First-principles data

Nb5Fe (P4/mmm) by HSEsol => density of states N(E) averaged over approximately EF ± 0.2 eV 0.828 states/eV per atom, spin polarization near EF 4.16 %, max. atomic spin moment ms 2.726 μ_B
Hf2Nb2CN3 (P4mm) by HSEsol => density of states N(E) averaged over approximately EF ± 0.2 eV 0.268 states/eV per atom
Sr2Mg2SiGe (P4mm) by optPBE-vdW => density of states N(E) averaged over approximately EF ± 0.2 eV 0.078 states/eV per atom
ScNbRh4 (F-43m) by r2SCAN => density of states N(E) averaged over approximately EF ± 0.2 eV 1.192 states/eV per atom